DFT results

With LDA, we obtain for a nanosheet of Bi₂SeTe₂ (two monolayers stacked with a 180° twist, tellurium above selenium) (remark: doubtful) an ionisation energy of 5.86 eV.
Calculations on a nanosheet of gallium(II) sulfide (bilayer, one layer rotated by 180°, S at the hollow site) with HSE03 yield an ionisation energy of 6.35 eV.
With revPBE, we obtain for a nanosheet of tungsten disulfide (two monolayers stacked with a 180° twist, sulfur above tungsten) an ionisation energy of 5.18 eV.
With PBEsol+D3(BJ), we obtain for a sheet of Tl2O (two layers, parallel, Tl over O) an ionisation energy of 4.95 eV.
With LDA, we obtain for a sheet of SnS2 (two layers, parallel, S over a deeper S) an ionisation energy of 6.83 eV.
With LAK, we obtain for a nanosheet of WSSe (2L, θ = 0°, S-over-hollow registry) (remark: doubtful) an ionisation energy of 4.28 eV.
With r2SCAN+D3(BJ), we obtain for a nanosheet of Sb₂SSeTe (two monolayers stacked with a 180° twist, tellurium above antimony) (remark: doubtful) an ionisation energy of 5.93 eV.
Calculations on a nanosheet of CrPCl (bilayer, 0° twist, P atop Cl) with r2SCAN+rVV10 (remark: doubtful) yield an ionisation energy of 6.79 eV.
With r2SCAN, we obtain for a nanosheet of BiAsSe₂Te (bilayer, 0° twist, Te atop Bi) (remark: doubtful) an ionisation energy of 5.92 eV.
With HSEsol, we obtain for a nanosheet of PbSb₂Te₄ an ionisation energy of 5.46 eV.
With LDA, we obtain for a sheet of WSe2 (two layers, turned 180°, Se over W) an ionisation energy of 5.20 eV.
With r2SCAN+D3(BJ), we obtain for a nanosheet of magnesium iodide an ionisation energy of 6.68 eV.
Calculations on a nanosheet of InGaS₂ (two monolayers stacked with a 180° twist, sulfur above indium) with HSE06@PBE (remark: doubtful) yield an ionisation energy of 6.82 eV.
With PBE+D3(BJ), we obtain for a sheet of In2S3 an ionisation energy of 6.86 eV.
With HSE06, we obtain for a sheet of Bi2Se3 (two layers, parallel, Se over a deeper Se) an ionisation energy of 5.88 eV.
Calculations on a nanosheet of GST124 with LDA (remark: doubtful) yield an ionisation energy of 4.56 eV.